Calculated properties

| compound | symmetry | case | functional | remark | result |
|---|---|---|---|---|---|
| atomic N adsorbed on TiN(111), with a full layer of F in the places of the next N | - | coverage 1.08 per nm² | r2SCAN+rVV10 | not checked against measurements; an idealized termination; a bond of the surface opens | adsorption energy (negative if bound) -5.28 eV; adsorption energy (against half a free N2 molecule) -0.49 eV |
| P21/c ZrO2 with 6.25% of the cations replaced by Ca and 12.5% by Ta | - | stress-free, one quasi-random Zr26Ta4Ca2O64 cell | r2SCAN+rVV10 | not checked against measurements | shortest edge of the pseudocubic cell 5.124 Å; middle edge of the pseudocubic cell 5.223 Å; longest edge of the pseudocubic cell 5.278 Å |
| hafnon (HfO4Si) | - | Gd_Hf, with the pure elements as reservoirs | HSE | a lower state may be missing; a hybrid suits this metal reservoir poorly; the guest's 4f shell is frozen; not checked against measurements | formation energy with Fermi level in mid gap 0.74 eV; most stable charge with Fermi level in mid gap -1 e; formation energy with Fermi level at valence band top (charge +1) 3.67 eV; formation energy with Fermi level at valence band top (charge -1) 4.36 eV |
| amorphous HfO2 with 6.7 F per nm² | - | Si atom (bonded to 3 C and Cl) of intact adsorbed SiMe3Cl, coverage 0.84 per nm² | HSE06 ΔSCF on r2SCAN+rVV10 geometries | its lab check passed, but had no case like this; one small patch, and a learned potential made the glass; the surface is metastable, as it has a lower form | core-level Si 2p3/2 binding energy (from the vacuum level of the adsorbate-free surface, calibrated to one measured line) 107.29 eV |
| gas-phase reaction Hf(N(CH3)2)3Cp + Si(NH2)4 → Hf(N(CH3)2)2(NH2)Cp + Si(NH2)3(N(CH3)2) | - | second reactant: a molecular model of an amino group; surface modeled: silicon nitride | PW6B95-D3(BJ)//ωB97X-D3(BJ) | not checked against measurements | reaction enthalpy at 298 K 3.8 kJ/mol |
| C | Fd-3m | (C_i–H_i) defect complex, net spin 0 μB at charge +1 and 1 μB at charge 0 | DD-r2SCAN + one-dimensional multiphonon theory with HSE06 coupling | other routes probably dominate; such values missed their lab check badly, and real capture can be far faster | direct multiphonon capture cross-section at 300 K (hole capture at charge 0) 5.6e-23 cm² |
| a-Ga-Zn-O (cation ratio Ga:Zn = 1:2) | - | Zn atom (bonded to 4 O; 3.25 Å from the defect) at an O vacancy (charge +2; the missing O was bonded to 1 Ga and 2 Zn; nearest metals Zn at 2.4 Å, Ga at 2.4 Å, Zn at 3.0 Å, Zn at 3.2 Å and Zn at 3.5 Å) | r²SCAN | not checked against measurements; a learned potential made the glass; without the cell's charged background, about 0.2 eV higher per unit of positive charge; with the core hole its sign may differ | initial-state Zn 1s binding-energy shift (relative to its element's mean in the defect-free film) 0.00 eV; initial-state Zn 1s binding-energy shift (relative to the same atom without the defect) 0.22 eV |
| N on Si's site with added H near the interface of SiO2 on Si0.75Ge0.25(001) strained to Si | - | 2.4 Å into the Si0.75Ge0.25 from interface 1 | HSE | one site in one model | net spin moment (charge state -2) 0.00 μB; largest Hirshfeld spin of one atom, on Si (charge state -2) -0.08 μB |
| NiF2(s) | P42/mnm | etch reaction NiF2(s) + H2(g) → NiHF(g) + HF(g) | ωB97M-V//r2SCAN+rVV10 | only r2SCAN+rVV10 has a lab check's verdict; a structure isn't fully relaxed | overall reaction energy per atom removed 4.33 eV |
| a-Ga-Zn-O (cation ratio Ga:Zn = 5:1) | - | O atom (bonded to 3 Ga; 2.37 Å from the defect) at interstitial H (charge -1; as H on metal; nearest metals Ga at 1.5 Å, Ga at 2.4 Å, Ga at 2.6 Å, Ga at 3.0 Å and Ga at 3.1 Å) | r²SCAN | such values missed their lab check; a learned potential made the glass; usually not the lowest form at this charge | quadrupole coupling C_Q of ¹⁷O 6.12 MHz; field-gradient asymmetry η 0.40 |
| one Pt atom adsorbed on the Rh(111) slab with an applied equibiaxial tensile strain of 3% | - | - | GGA-PBEsol | the same calculation in r2SCAN+rVV10 missed its lab check on metal adatoms | adsorption energy from the free atom (negative if bound) -5.258 eV |
| MgO | Fm-3m | Tc on Mg's site, charge +3, spin 1, about D4h symmetry, nucleus: Tc with 6 O at 1.93 to 2.01 Å, part of the defect and with the most spin | HSE | transition-metal guests' couplings missed their lab check; the orbital term is left out, and may be large | isotropic ⁹⁹Tc hyperfine coupling a -335 MHz; axial ⁹⁹Tc hyperfine coupling b (A∥ = a + 2b) 68.2 MHz |
| an N vacancy near the interface of Al2SiO5 on GaN(0001) | - | 3.5 Å into the GaN from interface 2, the N face, (000-1), of GaN against Al2SiO5, at a site bonded to 4 Ga | TASK | one site in one model; not converged with the cell's size; an unsure charge correction; the same calculation in HSE06 missed its lab check | effective correlation energy U (charge +2) -0.45 eV; effective correlation energy U (charge +1) 2.32 eV |
| a single Sn adatom on Si(100)-(2×1), with one Cl on each dimer atom | - | - | transition-state theory on HSE06//r2SCAN+rVV10 with r2SCAN+rVV10's prefactor | the same calculation in r2SCAN+rVV10 missed its lab check on barriers; the adatom is metastable, as it's lower once it enters or rearranges the surface; may depend on the cell and k-mesh | rate per path of hopping in the easiest direction (25 °C) 4.1 s⁻¹; rate per path of hopping in the easiest direction (100 °C) 870 s⁻¹; rate per path of hopping in the easiest direction (250 °C) 380000 s⁻¹; rate per path of hopping in the easiest direction (400 °C) 1.1e+07 s⁻¹ |
| amorphous In-Ga-Zn oxide (In:Ga:Zn = 10:1:1) | - | Ga atom (with a share of the trapped electrons; neighbours O at 1.88, 1.89 and 1.89 Å; nearest metal In at 2.75 Å; 1.5 Å from the defect) at an O vacancy (charge 0; the missing O was bonded to 2 In and 1 Ga; nearest metals Ga at 1.5 Å, In at 1.6 Å, In at 2.3 Å, In at 3.2 Å and In at 3.5 Å) | LAK on r2SCAN geometries | such values missed their lab check; a learned potential made the glass | quadrupole coupling C_Q of ⁷¹Ga -8.0 MHz; field-gradient asymmetry η 0.64 |
| surface step CH3C(CH3)NCCH2* → CH3CCH3* + CH2CN* on aluminum/copper-terminated η2-CuAl(001), cell axes b < c < a | - | - | harmonic transition-state theory on r2SCAN+rVV10//rev-vdW-DF2 | the same calculation in rev-vdW-DF2 missed its lab check on barriers | log10 of the forward rate constant in s⁻¹ (200 °C) 2.8; log10 of the forward rate constant in s⁻¹ (300 °C) 4.5; log10 of the forward rate constant in s⁻¹ (400 °C) 5.8; log10 of the backward rate constant in s⁻¹ (300 °C, per site at unit coverages) 2.5 |
| CW | P-6m2 | suspended (11-20)-oriented film, 3.06 nm in thickness,, 21 atomic layers, 300 K, current along [0001] | PBEsol on rescaled r2SCAN geometries | not checked against measurements; functionals differ widely on its moments | ballistic conductance per width 12.2 G₀/nm; ballistic conductance per cross-sectional area 0.310 ×10¹⁵ S/m²; ratio to the bulk's ballistic conductance per area 1.26; ratio to the bulk's conductivity (at the same constant relaxation time) 0.912 |
| Mo–O bond cleavage in MoO2(OH)-OMoO2OH (a cluster model of MoO3) by OH⁻ in aqueous solution | - | 4 further explicit waters, etchant at 1 mol/L, hydrolysis | ωB97M-V/SMD//B3LYP-D4 | this method missed its lab check; includes the metal's uptake of water; the metal may hold too few waters; forms with a further bridge, which can be much lower, were left out | electronic energy of the reactant complex relative to the separated reactants -187.2 kJ/mol; electronic energy of the transition state relative to the separated reactants (Mo-O breaks) -142.2 kJ/mol; electronic energy of the product complex relative to the separated reactants -156.6 kJ/mol |
| the reaction Ru(acac)3* + O* → Ru(acac)2* + CH3C(O)2CHC(CH3)O* on Ru(10-15) precovered with 5.9 O per nm² | - | 1.69 nm² cell, acac: acetylacetonate | harmonic transition-state theory on r2SCAN+rVV10//rev-vdW-DF2 | the same calculation in rev-vdW-DF2 missed its lab check on clean surfaces' barriers; the layer rearranges into a higher form than its reference, and a lower one may exist; the search may have missed a lower arrangement of the layer; the barrier may be too low, as DFT didn't follow the whole path; DFT didn't follow the whole path; may be too fast, as any rise to the separated fragments isn't counted | log10 of the forward rate constant in s⁻¹ (200 °C, per site at unit coverages) -8.0; log10 of the forward rate constant in s⁻¹ (300 °C, per site at unit coverages) -4.5; log10 of the forward rate constant in s⁻¹ (400 °C, per site at unit coverages) -2.0 |
| aqueous-phase Si–Si bond scission by water (aided by H3PO4) in the SiF3-SiH3 cluster model of Si | - | 3 further explicit waters, etchant at 1 mol/L, associative path | ωB97M-V/C-PCM//B3LYP-D4 | this method missed its lab check; the change with temperature is unreliable | log10 of the Eyring rate per bond in s⁻¹ (80 °C, 1 mol/L of etchant) -8.1; log10 of the Eyring rate per bond in s⁻¹ (160 °C, 1 mol/L of etchant) -6.2 |
| TS3 of OH⁻ attack on the Si-Si bond of the silicon cluster model SiH(SiH3)2-SiH3 in aqueous solution | - | 6 further explicit waters, etchant at 1 mol/L, associative path; at this point: H transfer | ωB97M-V/SMD//B3LYP-D4 | - | intrinsic atomic orbital charge on the central Si 0.68 e; intrinsic atomic orbital charge on the leaving Si -0.03 e |
| NiAl | Pm-3m | Re migration by the vacancy mechanism, on Al's site, paired with a vacancy of Al | PBEsol on r2SCAN geometries | not checked against measurements; in the lowest pair an atom of Ni has filled the Al vacancy and left its own site empty | solute-vacancy binding energy (positive if they attract) 0.34 eV |
| unsupported ultrathin film of rutile-phase TiO2 (P42/mnm) consisting of 6 cation planes parallel to (110) | - | 2×1 cell, bare, doped with 2 Sm for Ti and 1 O vacancy per 38 Å² cell, dopants in the outermost cation layer | r2SCAN+rVV10 | not checked against measurements; includes a lasting rearrangement of the host; the k-mesh can miss a band edge; 4f levels left out | ionisation energy (face near the dopants) 7.19 eV; ionisation energy (far face) 7.58 eV; electron affinity (face near the dopants) 4.93 eV; electron affinity (far face) 5.32 eV; theoretical band gap (counting any surface states) 2.26 eV |
| a single Al adatom on Cu(111) under 3% of biaxial compression | - | - | RPBE | the same calculation in r2SCAN+rVV10 missed its lab check on metal adatoms | adsorption energy from the free atom (negative if bound) -2.523 eV |
| thermal ALD of Pt on Pt(111) from Pt(acac)2, then Zn(C2H5)2 | - | doses: 10 Pa for 2 s then 100 Pa for 10 s, with 5 s purges, acac: acetylacetonate | a mean-field microkinetic model on RPBE//rev-vdW-DF2 (worse than guessing on published processes) | this model missed its lab check; the model has no sink for the precursor's carbon, so any that stays limits growth; no growth of Pt, with solid C favoured; that may be false, as this functional puts deposition too far uphill | net Pt growth per cycle (100 °C) 0.00 atoms/nm²; net Pt growth per cycle (200 °C) 0.00 atoms/nm²; net Pt growth per cycle (300 °C) 0.00 atoms/nm²; net Pt growth per cycle (400 °C) 0.00 atoms/nm² |
| OZn | - | N_i, charge 0, spin 1/2, about Cs symmetry, nucleus: Zn with 4 O at 1.93 to 1.97 Å, 2.69 Å from the atom with the most spin, mean of 2 alike | HSE | the isotropic part lacks core polarization | principal ⁶⁷Zn hyperfine value (smallest in size) 8.93 MHz; principal ⁶⁷Zn hyperfine value (middle in size) 9.35 MHz; principal ⁶⁷Zn hyperfine value (largest in size) 15.5 MHz |
| Si on Zr's site in amorphous Zr41Si11N48 | - | mean over sites | RPBE on r2SCAN geometries | not checked against measurements; a learned potential made the glass; some hops differ from the host atom's; sites were chosen for an easy hop of the host's atom | binding energy to a neighbouring Zr vacancy (positive if they attract) 0.18 eV; activation energy of the vacancy hop relative to Zr's own (barrier difference less binding) -0.68 eV |
| α-cristobalite SiO2(101) with 4.9 single silanols per nm² | - | reaction O-Mg(C5H5)* + N2H4 → O-Mg(NHNH2)* + CpH (co-reactant's ligand exchange; following O-H* + MgCp2 → O-Mg(C5H5)* + CpH; the grafted Mg is bonded to one O and one OH of the surface), 1.63 nm² cell | rev-vdW-DF2//r2SCAN+rVV10 | r2SCAN+rVV10 missed its lab check on barriers; a lower path may exist | activation barrier (from the adsorbed state) 1.00 eV; transition-state energy (relative to the separated reactants) -0.06 eV |
| a 3-atom Nb cluster on bare InP(110) | - | lowest form found, including any reaction with the surface | rev-vdW-DF2 | the same calculation in r2SCAN+rVV10 missed its lab check; an atom lies within the surface; it reacts with the surface, and a lower structure may well be missing | energy per atom relative to the bulk metal 0.57 eV |
| rhenium interstitial in amorphous Ta50N32O18 | - | relaxed from the largest voids, mean over sites | r²SCAN | not checked against measurements; a learned potential made the glass; the glass settled further at some sites | solution energy (against bulk Re) 1.62 eV |
| rhombohedral AlLaO3 | R-3c | Mn_i, in the lowest form on its migration path | HSE | rough, as the host's stress is far from linear; a rival form or path lies close; not checked against measurements | relaxation volume (charge 0) 13.1 Å³ |
| a-In-Zn-O (cation ratio In:Zn = 5:1) | - | O atom (bonded to 3 In and 1 Zn; 3.95 Å from the defect) at an O vacancy holding one H (charge -1; as H on metal; the missing O was bonded to 4 In; nearest metals In at 1.9 Å, In at 2.0 Å, In at 2.3 Å, In at 2.9 Å and Zn at 3.7 Å) | LAK on r2SCAN geometries | such values missed their lab check; a learned potential made the glass; it may ionize in a larger cell; metals trap two of the electrons, and in HSE06 such forms are almost never as stable as charge +1 | quadrupole coupling C_Q of ¹⁷O 1.78 MHz |